DFT results

## Lu₂Co₃Al (R3̄m, rhombohedral)
DFT-r2SCAN results
bulk modulus K: 109 GPa